[r2SCAN+rVV10//rev-vdW-DF2] splitting of CHCHCCHCHC* into co-products CCHCHC* and C2H2* on the (110) face of tungsten (remark: the same calculation in rev-vdW-DF2 missed its lab check): reaction barrier measured from the adsorbed reactant = 0.33 eV
[r2SCAN+rVV10] slab model of the monoclinic HfO2 (100) surface (P21/c, free-standing, 4 cation layers), bare surfaces (remark: not checked against measurements; the k-mesh can miss a band edge): average ionization potential of the two surfaces = 7.57 eV, average electron affinity (EA) of the top and bottom surfaces = 3.37 eV, calculated bandgap energy (counting any surface states) = 4.20 eV
[r²SCAN] Ag (Fm-3m), free-standing 0.95 nm thick (111) film, 4 atomic layers: N(E_F) = 0.279 states/(eV atom)
[r2SCAN + T-matrix and Boltzmann transport] zinc-blende AlAs (F-43m), Ru on Al's site, charge +1, no free-carrier scattering, 1e20 defects/cm³ (remark: this method missed its lab check on dopants that give free carriers; the defect's scattering is probably a little low): mean defect-induced phonon scattering rate at 0.5 THz = 0.018 ns⁻¹, mean defect-induced phonon scattering rate at 1 THz = 0.30 ns⁻¹, mean defect-induced phonon scattering rate at 1.5 THz = 2.1 ns⁻¹, mean defect-induced phonon scattering rate at 2 THz = 15 ns⁻¹, mean defect-induced phonon scattering rate at 3 THz = 45 ns⁻¹, mean defect-induced phonon scattering rate at 4 THz = 41 ns⁻¹
[PBEsol ΔSCF on r2SCAN+rVV10 geometries] clean α-Al2O3(0001) surface, surface Al atom (bonded to 3 O, and to Br of the adsorbate; 0.5 Å above the adsorbate-free surface's top heavy atom) beside reacted SiBr4 (split into Br3Si (on Al and O) and Br (on Al)), adsorbed at a surface density of 0.73 × 10¹⁴ per cm² (remark: its lab check passed, but had no case like this; other products may be lower): Al 2p3/2 chemical shift referenced to the substrate's own Al 2p3/2 line = -0.70 eV
[r2SCAN+rVV10] Si(100)-(2×1) with one OH and one H coadsorbed on each dimer in a non-alternating arrangement along the row, N atom (in a molecule with no bond to the surface; bonded to 2 H and C; accepting an H bond from O, donating an H bond to O) of intact adsorbed aniline, adsorbed at a surface density of 0.85 × 10¹⁴ per cm²: shortest N–H bond length = 1.01 angstrom, longest N–H bond length = 1.02 angstrom, bond length d(N-C) = 1.41 angstrom, H···acceptor distance of the hydrogen bond accepted from O = 1.73 angstrom, H-to-acceptor separation in the H bond donated to oxygen = 1.98 angstrom, z − z(top heavy atom of the adsorbate-free surface) = 1.8 angstrom
[r²SCAN] interstitial N at the coincidence interface of B20 CoSi(001) with Ru(0001), 1 solute per 0.96 nm², 5:15 surface unit cell match, twist angle 11.6°, Ru strain 2.5% and -1.4% (remark: not checked against measurements; an idealized interface, with no sites tried inside the Ru; the host has moments that may be an artifact; the interface was relaxed in a higher electronic state; the conductor would break within itself first): energy to move a solute from an interstitial site in bulk CoSi to the CoSi fracture surface (negative if bound) = -3.17 eV
[binary-encounter-Bethe (BEB) theory on Hartree-Fock orbitals with an ωB97M-V threshold] gaseous ZrF4(NH3), name: amminetetrafluorozirconium (remark: not checked against measurements; Hartree-Fock's electronic state may differ from DFT's): total ionization cross section at an incident electron energy of 15 eV = 0.110 Å², total ionization cross section at an incident electron energy of 20 eV = 1.09 Å², total ionization cross section at an incident electron energy of 30 eV = 4.09 Å², total ionization cross section at an incident electron energy of 50 eV = 7.36 Å², total ionization cross section at an incident electron energy of 70 eV = 8.84 Å², total ionization cross section at an incident electron energy of 100 eV = 9.56 Å²
[HSE] zinc blende SiC, Va_Si center, total spin moment of 0 μB in the 0 charge state and 1 μB in the -1 charge state, with a metastable structure in the -1 charge state (remark: the spin is unsure; may be a broken-symmetry spin state; such barriers missed their lab check, and real ones can be far lower): classical e⁻ capture barrier (CCD curve crossing, q_initial = 0) = 0.14 eV, electron capture barrier from Marcus theory (initial charge state 0) = 0.14 eV, classical thermal barrier for hole capture from the 1D configuration-coordinate model, starting charge state -1 = 1.95 eV, hole capture barrier from Marcus theory (initial charge state -1) = 1.75 eV
[r2SCAN ΔSCF on r2SCAN+rVV10 geometries] (2×2) phase of fcc-site O on Ir(111) at 1/4 ML coverage, C atom (bonded to O and Mo; one of 4 alike) of intact adsorbed Mo(CO)6, adsorbed at a surface density of 0.98 × 10¹⁴ per cm² (remark: its lab check passed, but had no case like this; partly dissociated, with a bond stretched by over 18%; at best metastable, as a reacted form is lower; a bond of the surface opens): C 1s binding energy (referenced to the Fermi level, calibrated to one measured line) = 286.13 eV
[a collision-limit estimate on ωB97M(2)//PBE0-D3(BJ)] the gas-phase reaction TaCl4(OH) → TaCl3(OH) + Cl (remark: not checked against measurements): upper limit of log10 k∞ (k∞ in s⁻¹) at 200 °C = -23.6, upper limit of log10 k∞ (k∞ in s⁻¹) at 300 °C = -16.5, upper limit of log10 k∞ (k∞ in s⁻¹) at 400 °C = -11.4
[GGA-PBEsol] Al0.75Sc0.25N (wurtzite), Y content 16.7% of cation sites, (0001) film, biaxial strain ε = -2%, one quasi-random cation arrangement in an Al28Sc12Y8N48 cell (remark: not checked against measurements): ε_⊥^S (static, E ⊥ c) = 10.74, ε_zz (static, z ∥ c) at constant strain = 13.98
[DD-RSH-CAM] rhombohedral LaAlO3, Ru_Al center (remark: less sure for a partly filled d or f shell; r2SCAN misplaces the host's 4f levels; the host's gap may be too wide): (+1/+2) thermodynamic transition level above the valence band edge = 2.31 eV, (+1/+2) thermodynamic transition level below the conduction band edge = 4.08 eV, (0/+1) thermodynamic transition level above the valence band edge = 3.20 eV, donor ionization energy (0/+1) = 3.19 eV, acceptor ionization energy (-1/0) = 4.09 eV, (-1/0) thermodynamic transition level below the conduction band edge = 2.30 eV
[ωB97X-D3(BJ)] gaseous SiCl3(dmp)⁻, doublet, anion of: trichloro(3-dimethylaminopropyl)silane: energy of zero-point vibrations = 4.730 eV
[HSE06 on r2SCAN geometries] amorphous InGaZnO4 with a low mass density of 5.24 g cm⁻³, Zn atom (bonded to 3 O; to 4 O without the defect; 2.66 Å from the defect) at an O vacancy (charge 0; the missing O was bonded to 1 In and 3 Zn; nearest metals Zn at 1.8 Å, In at 1.9 Å, Zn at 2.3 Å and Zn at 2.7 Å) (remark: such values missed their lab check; a learned potential made the glass): electric quadrupole interaction constant C_Q(⁶⁷Zn) = 60.7 MHz
[r2SCAN with HSE06 band edges] beta-Ga2O3 (C2/m), C on Ga's site, on the 4i site with 4 O neighbours at a mean 1.85 Å, in the growth that favours it most, with chemical potentials relative to the elements of 0 eV for C and -2.15 eV for Ga (remark: not checked against measurements): defect formation energy at the valence band maximum (q = +1) = -1.07 eV, defect formation energy at the valence band maximum (q = -1) = 7.94 eV, formation energy (E_F = E_g/2) = 1.03 eV
[PBEsol on rescaled r2SCAN geometries] Cu (Fm-3m), Ta-H pair (Ta on Cu's site and interstitial H), 108-site supercell, 1.98 Å apart, sharing 4 host neighbours, H beside 5 Cu (remark: not checked against measurements): E_b (positive if bound) = 0.030 eV
[ωB97M-V//ωB97X-D3(BJ)] gas-phase dissociative electron attachment e⁻ + PCl2(NEtMe) → PCl2 + NEtMe⁻ (remark: not checked against measurements): thermochemical threshold at 0 K = 2.55 eV
[PBE0-D3(BJ) on r2SCAN+rVV10 geometries] organosilica glass (SiCOH) with Si:CH3 = 3:2 (model composition Si27C18O45H54), reaction Si-O + H2O → Si-OH + H-O of one molecule with one Si-O bond, single 1.63 Å bond picked for low TS energy, attacked Si 4-fold coordinated by O, leaving O 2-fold coordinated by Si, bond angle at that O 126° (remark: the same calculation in r2SCAN+rVV10 missed its lab check on reaction energies; the glass is a bond-switching model): ΔE_rxn (vs. free molecule + empty glass, negative = favourable) = -0.31 eV
[HSE06 ΔSCF on r2SCAN+rVV10 geometries] surface of dried amorphous SiO2, with exposed Si atoms under strain and 1.4 free OH per square nanometre, C atom (bonded to H and 2 C; C-C 1.37 to 1.44 Å) of intact adsorbed pyrrole, adsorbed at a surface density of 0.69 × 10¹⁴ per cm² (remark: not checked against measurements; one small patch, and a learned potential made the glass; the surface is metastable, as it has a lower form; less sure, as electrons probably drifted into a level that the hole pulls down): core-level C 1s binding-energy shift (relative to C bonded to H and 2 C in gaseous pyrrole) = 1.79 eV
[r²SCAN] wurtzite AlN (P63mc), C_N center, charge -1, atom: Al with 1 C at 1.89 Å and 3 N at 1.91 to 1.92 Å, 1.9 Å from the defect: ground-state q_Bader(Al) = 2.37 e, Al Bader charge variation ΔQ with respect to the perfect lattice = -0.03 e
[LDA on r2SCAN+rVV10 geometries] Nd_Hf at the 180° domain wall on (010) in polar orthorhombic Hf0.5Zr0.5O2 (space group Pca2_1), with tetragonal displacements inverted across the wall and no slip of the polar layers, giving local Pbca order, alternating cation planes normal to c, charge state -1, defect occupying (0, 0, 0) in reduced coordinates of the nonpolar parent, 53 Å² of wall per defect, wall motion taking oxygen across the cation plane (remark: not checked against measurements; uncorrected for its images' field, which can attract the wall): E_a for the wall step through the defect, easier direction = 0.751 eV, barrier to the wall stepping through the defect in the less favorable direction = 0.828 eV, overall DW propagation barrier across the defect site (easier direction) = 0.867 eV, highest overall energy barrier for domain-wall motion past the defect in the harder direction = 0.924 eV
[r2SCAN-D4//ωB97X-D3(BJ)] the gas-phase dissociative electron attachment e⁻ + AlBr3(C2H4) → AlBr3⁻ + C2H4 (remark: not checked against measurements): thermochemical threshold at 0 K = -1.12 eV
[transition-state theory on HSE06-D3(BJ)//r2SCAN+rVV10] NH2/NH-terminated amorphous Si3N4 (4.3 NH2/nm², 4.3 NH/nm²), bis(2,4-dimethylpentadienyl)ruthenium adsorbed on a full inhibitor layer of acetic acid (bound by AcOH + NH2* → C2H3O2* + NH3; 4.3 per nm²), less one molecule per cell,, cell footprint 1.16 nm² (remark: not checked against measurements; one patch of a glass that a learned potential made; the slab has a lower form; with estimated vibrations): Arrhenius E_a for molecular desorption at 250 °C = 0.76 eV, log10 of the rate constant for non-dissociative desorption in s⁻¹ at 150 °C = 9.9, log10 of the rate constant for non-dissociative desorption in s⁻¹ at 250 °C = 11.7, log10 of the rate constant for non-dissociative desorption in s⁻¹ at 350 °C = 12.8